Calculated properties

[r²SCAN] Ba2Zn3Ga (Cm): unscreened plasma energy of free electrons = 2.46 eV, least unscreened plasma energy over polarisations = 1.85 eV, lowest plasmon = 9.48 eV, plasmonic quality −ε1/ε2 at 633 nm = 0.12, sunlight absorbed by an opaque piece = 45 %, daylight through a 10 nm film = 31 %
[r²SCAN] tetragonal HfTi2ZnN (P4/mmm): unscreened plasma energy of free electrons = 3.15 eV, lowest plasmon = 15.47 eV, sunlight absorbed by an opaque piece = 48 %, daylight through a 10 nm film = 21 %, width of hyperbolic range = 0.00 eV, mean interband ε2 from 800 to 2500 nm = 22
[r²SCAN] ScPd3Au3 (R-3): unscreened plasma energy of free electrons = 3.71 eV, plasmonic quality −ε1/ε2 at 633 nm = 0.07, sunlight absorbed by an opaque piece = 40 %, daylight through a 10 nm film = 22 %, width of hyperbolic range = 0.00 eV, mean interband ε2 from 800 to 2500 nm = 37
[r²SCAN] tetragonal TiRu4Sn3 (I4/mmm): unscreened plasma energy of free electrons = 2.53 eV, least unscreened plasma energy over polarisations = 1.89 eV, lowest plasmon = 19.65 eV, sunlight absorbed by an opaque piece = 50 %, daylight through a 10 nm film = 18 %, width of hyperbolic range = 0.00 eV
[r²SCAN] tetragonal Au2TiSn (P4/mmm): unscreened plasma energy of free electrons = 2.71 eV, least unscreened plasma energy over polarisations = 2.50 eV, lowest plasmon = 12.68 eV, sunlight absorbed by an opaque piece = 42 %, daylight through a 10 nm film = 20 %, width of hyperbolic range = 0.00 eV
[r²SCAN] orthorhombic BaMg (Imma): unscreened plasma energy of free electrons = 3.38 eV, least unscreened plasma energy over polarisations = 3.01 eV, lowest plasmon = 7.97 eV, plasmonic quality −ε1/ε2 at 633 nm = 0.29, sunlight absorbed by an opaque piece = 41 %, daylight through a 10 nm film = 39 %
[r²SCAN] tetragonal Ba2Pt4ZnIn3 (P-4m2): unscreened plasma energy of free electrons = 4.44 eV, least unscreened plasma energy over polarisations = 3.16 eV, lowest plasmon = 10.50 eV, plasmonic quality −ε1/ε2 at 633 nm = 0.62, sunlight absorbed by an opaque piece = 38 %, daylight through a 10 nm film = 38 %
[r²SCAN] cubic TaWMn4 (F-43m): unscreened plasma energy of free electrons = 1.92 eV, lowest plasmon = 21.76 eV, plasmonic quality −ε1/ε2 at 633 nm = 0.01, sunlight absorbed by an opaque piece = 37 %, daylight through a 10 nm film = 14 %, mean interband ε2 from 800 to 2500 nm = 58
[r²SCAN] cubic Cr6AlGe (Pm-3): unscreened plasma energy of free electrons = 2.16 eV, lowest plasmon = 19.64 eV, sunlight absorbed by an opaque piece = 46 %, daylight through a 10 nm film = 19 %, mean interband ε2 from 800 to 2500 nm = 34
[r²SCAN] HfZrGa2 (I41md): unscreened plasma energy of free electrons = 3.38 eV, least unscreened plasma energy over polarisations = 2.30 eV, lowest plasmon = 15.93 eV, sunlight absorbed by an opaque piece = 48 %, daylight through a 10 nm film = 33 %, width of hyperbolic range = 0.00 eV
[r²SCAN] tetragonal FePd5Au2 (I4/mmm): unscreened plasma energy of free electrons = 5.17 eV, least unscreened plasma energy over polarisations = 4.93 eV, plasmonic quality −ε1/ε2 at 633 nm = 0.52, sunlight absorbed by an opaque piece = 31 %, daylight through a 10 nm film = 24 %, width of hyperbolic range = 0.00 eV
[r²SCAN] orthorhombic ScWB3 (Cmcm): unscreened plasma energy of free electrons = 3.53 eV, least unscreened plasma energy over polarisations = 3.02 eV, lowest plasmon = 22.88 eV, sunlight absorbed by an opaque piece = 45 %, daylight through a 10 nm film = 21 %, width of hyperbolic range = 0.00 eV
[r²SCAN] monoclinic YGaAl (C2/m): unscreened plasma energy of free electrons = 3.83 eV, least unscreened plasma energy over polarisations = 3.45 eV, lowest plasmon = 14.23 eV, sunlight absorbed by an opaque piece = 44 %, daylight through a 10 nm film = 20 %, width of hyperbolic range = 0.00 eV
[r²SCAN] LaMgGa6 (Pmm2): unscreened plasma energy of free electrons = 4.94 eV, least unscreened plasma energy over polarisations = 4.77 eV, lowest plasmon = 13.26 eV, plasmonic quality −ε1/ε2 at 633 nm = 0.63, sunlight absorbed by an opaque piece = 25 %, daylight through a 10 nm film = 14 %
[r2SCAN+rVV10] LiBa2Pd4Bi3 (P-4m2): unscreened plasma energy of free electrons = 3.12 eV, least unscreened plasma energy over polarisations = 1.85 eV, lowest plasmon = 10.81 eV, plasmonic quality −ε1/ε2 at 633 nm = 0.16, sunlight absorbed by an opaque piece = 50 %, daylight through a 10 nm film = 47 %
[r²SCAN] cubic Mn (Im-3m): unscreened plasma energy of free electrons = 5.94 eV, lowest plasmon = 6.32 eV, sunlight absorbed by an opaque piece = 47 %, daylight through a 10 nm film = 44 %, mean interband ε2 from 800 to 2500 nm = 4.7